When an O atom (bonded to H and C; accepting an H bond from O, donating an H bond to O) of intact adsorbed tBuCOOH on amorphous Al2O3 with 7.2 OH groups/nm² (coverage 0.90 per nm²) is calculated with HSE06 ΔSCF on r2SCAN+rVV10 geometries (remark: one small patch, and a learned potential made the glass; the surface is metastable, as it has a lower form), the O 1s binding energy (referenced to the vacuum level of the adsorbate-free surface, calibrated to one measured line) is 539.18 eV and the ΔEB(O 1s) relative to the substrate line is 3.19 eV.
We ran ωB97M-V//ωB97X-D3(BJ) on gaseous NbCl2⁺ (triplet, cation of: niobium dichloride) (remark: the singlet is spin-contaminated, so the true gap is probably about twice this) and found that its Eel(S = 0) − Eel(S = 1) is 0.34 eV.